1. ordered ScAl₀.₅In₀.₅O₃ (space group R3): MACE-MPA-0 (machine-learned potential) shear modulus (Hill average) 82.39 GPa, Young's modulus (Hill average) 213.5 GPa, highest zone-centre vibration of the computed cell 634.0 cm⁻¹, energy of mixing from ScInO3 and ScAlO3 in the R3c structure 25.34 meV/atom, Poisson's ratio (Hill average) 0.296, longitudinal speed of sound in a polycrystal 7.713 km/s
2. ordered YTa₀.₅Nb₀.₅O₄ (space group P-1): SevenNet-0+D3(BJ) (machine-learned potential) shear modulus (Hill average) 74.32 GPa, Young's modulus (Hill average) 194.9 GPa, highest zone-centre vibration of the computed cell 790.8 cm⁻¹
3. ordered Zr₀.₅Ti₀.₅FeH (space group Amm2): MACE-MPA-0 (machine-learned potential) shear modulus (Hill average) 49.79 GPa, Young's modulus (Hill average) 134.6 GPa
4. KRb₂Bi (space group F-43m): DFT-PBE shear modulus (Hill average) 5.24 GPa, Young's modulus (Hill average) 13.48 GPa, highest zone-centre vibration of the computed cell 92.39 cm⁻¹, Poisson's ratio (Hill average) 0.285
5. Ti3IrSi4 (space group Pm): PET-MAD-S 1.6 (machine-learned potential) shear modulus (Hill average) 75.24 GPa, Young's modulus (Hill average) 192.6 GPa, Poisson's ratio (Hill average) 0.280
6. SiGeS2Se2 (space group P1): PET-OMAD-S+D3(BJ) (machine-learned potential) shear modulus (Hill average) 17.82 GPa, Young's modulus (Hill average) 43.60 GPa, highest zone-centre vibration of the computed cell 523.6 cm⁻¹, energy of mixing from GeSSe and SiSSe in the Pc structure -2.793 meV/atom, Poisson's ratio (Hill average) 0.223, longitudinal speed of sound in a polycrystal 3.539 km/s
7. ordered Sn₀.₇₅Si₀.₂₅C (space group P-43m): PET-MAD-S 1.6 (machine-learned potential) shear modulus (Hill average) 103.7 GPa, Young's modulus (Hill average) 255.7 GPa, highest zone-centre vibration of the computed cell 686.2 cm⁻¹, energy of mixing from SnC and SiC in the F-43m structure 75.02 meV/atom, Poisson's ratio (Hill average) 0.233, Vickers hardness (empirical estimate) 15.66 GPa
8. ordered Al₀.₅Ga₀.₅Sb (space group P-4m2): PBE+D4 shear modulus (Hill average) 30.00 GPa, Young's modulus (Hill average) 75.91 GPa, energy of mixing from GaSb and AlSb in the F-43m structure 4.710 meV/atom, Poisson's ratio (Hill average) 0.265, longitudinal speed of sound in a polycrystal 4.378 km/s, transverse speed of sound in a polycrystal 2.476 km/s